First-principles data

TiWTc2 [I4/mmm]; r²SCAN; net spin moment: 0.00 μ_B/atom
C14 VBe₂ [No. 194]; r²SCAN (remark: the magnetic order is undecided); net spin moment: 0.00 μ_B/atom